First-principles data

Li8WSe3O16 (space group P2) was studied in PBEsol (remark: doubtful), where its hole effective mass (harmonic mean over directions) equals 3.790 m₀.

Within PET-OMat-S (machine-learned potential), InB3N4 (space group Amm2) is found to have a ΔHf of -0.4 eV atom⁻¹.

Within r2SCAN, ScInTeS5 (space group P1) is found to have a hole effective mass (harmonic mean over directions) of 1.433 m₀.

ordered GeSe0.5Te0.5 (space group Pmn2_1) was studied in r2SCAN (remark: doubtful: it includes the strain energy of another functional's geometry), where its ΔHf equals -0.1 eV atom⁻¹.

RuCoNiCu2Al5 (space group Amm2) (under uniaxial strain of -2.4% in the [001] direction) was studied in PBEsol, where its net magnetization equals 0.0 Bohr magnetons per atom.

Within r²SCAN+D3(BJ), AlSnO3 (space group P-31m) is found to have an electron effective mass of 0.36 m₀.

ordered Ba0.75Ca0.25O (space group Cmmm) was studied in r2SCAN, where its electron effective mass equals 0.53 m₀.

Within HSE06, Mn2Co3Au3 (space group Pmmm) (on the lattice of Mn2Pd3Au3) (remark: doubtful: the cell isn't fully relaxed) is found to have a calculated VBM–CBM gap of 0.0 eV.

TiMo (space group C2/m) was studied in r2SCAN, where its compression modulus equals 175 GPa.

Within PBEsol, Pt5Ni4Co (space group P4/mmm) is found to have a calculated density of 16.41 g/cm^3, a nearest-neighbor distance averaged over all atoms of 2.604 Å, a lattice constant a of 2.673 Å, a lattice constant c of 17.97 Å and a mean bond length between the Co site and its 12 nearest neighbours of 2.629 Å.

Within HSE06, Fe2Co2Pd3 (space group R3m) (+1.6% biaxial strain in the (0001) plane) is found to have a net magnetization of 1.6 Bohr magnetons per atom.

Within SevenNet-0 (machine-learned potential), LaFeSi (space group P4/nmm) is found to have a mean atomic volume of 20 Å³ per atom.

AuCu2GeTe4 (space group P1) was studied in LDA, where its calculated VBM–CBM gap equals 0.0 eV.

Within PBEsol+DMFT, NiPtOCl2 (space group C2/c) is found to have a largest persistent d-electron local moment in the paramagnet of 1.841 μB and a maximum equal-time d-shell moment of 1.885 μB.

Mg6S4SeTe (space group Cm) was studied in r2SCAN, where its mean atomic volume equals 25 Å³ per atom.

Within r²SCAN+SOC, Ba3Mg3In2Ga (space group P-62m) (+2% biaxial strain in the (11-20) plane) is found to have a mean atomic volume of 33 Å³ per atom.